Computed values

CCCHCHCHCC* on Ru(10-15) by RPBE//rev-vdW-DF2 (remark: the same calculation in rev-vdW-DF2 missed its lab check) -> energy of formation from CH4(g) and H2(g) 8.84 eV
a-InGaZnO4 model prepared by cooling at 270 K/ps, O atom (bonded to 2 In and 1 Zn; 3.05 Å from the defect) at interstitial H (charge +1; as a hydroxyl; nearest metals Zn at 2.5 Å, In at 2.8 Å, In at 2.8 Å, Ga at 3.0 Å and In at 3.1 Å) by r2SCAN (remark: such values missed their lab check; a learned potential made the glass) -> electric quadrupole coupling constant C_Q of the O-17 nucleus 5.69 MHz, quadrupolar asymmetry parameter ηQ 0.77
slab model of the orthorhombic Pca21 HfO2 (011) surface (free-standing, 10 cation layers), c as the polar axis, unpassivated by one-shot HSE06 on r2SCAN+rVV10 orbitals and geometries (remark: not checked against measurements; it may have no barrier to the lower form; only metastable; the k-mesh can miss a band edge) -> χ (bulk CBM, P⁺ surface) -0.55 eV, bulk-referenced electron affinity (negative polarization face) 2.38 eV
the reaction Rh(C2H4)2(Cp)* → Rh(C2H4)2* + (Cp)* on Rh(111) by RPBE//rev-vdW-DF2 (remark: the path may rise further; only an estimate, as no saddle converged; the reactant is unbound in this method, so this means little) -> reaction barrier measured from the adsorbed reactant 0.46 eV
single Mo adatom at a close-packed step on Mo(110) with Ta in every other edge site by transition-state theory on RPBE with r2SCAN+rVV10's prefactor (remark: the same calculation in r2SCAN+rVV10 missed its lab check on barriers; the added element's arrangement is assumed) -> hopping rate per path for step descent at 25 °C 2.6e-21 s⁻¹, hopping rate per path for step descent at 100 °C 1.2e-14 s⁻¹, hopping rate per path for step descent at 250 °C 4.8e-07 s⁻¹, hopping rate per path for step descent at 400 °C 0.0079 s⁻¹
CH3NCH2* → CH3NCH* + H* on Si-terminated HfSi(210) (b < c < a) by rev-vdW-DF2 (remark: this method missed its lab check) -> reaction barrier measured from the adsorbed reactant 0.56 eV, Ea,app (from the gas-phase reactant) -1.13 eV
the gas-phase dissociative electron attachment e⁻ + SnCl(OH)3 → Sn(OH)3⁻ + Cl by r2SCAN-D4//ωB97X-D3(BJ) (remark: not checked against measurements) -> thermochemical onset at 0 K 0.80 eV
polar orthorhombic ZrO2 (space group 29) with a cation-site Ti fraction of 6.25%, single-domain (111) epitaxial film at +2% in-plane biaxial strain, single Zr30Ti2O64 SQS, 1 ∥ long axis, 3 ∥ polarization defined relative to the fluorite phase by r2SCAN+rVV10 (remark: not checked against measurements) -> piezoelectric coefficient e33 -1.98 C/m², piezoelectric coefficient e31 -3.31 C/m², piezoelectric coefficient e32 -2.53 C/m², piezoelectric coefficient e15 -0.55 C/m², piezoelectric coefficient e24 0.76 C/m²